Calculated properties

Crystal  Space group  Theory  Maximum spin magnetic moment on a single atom [Bohr magnetons]
HCrO₂  Pnma, No. 62  PBEsol  2.733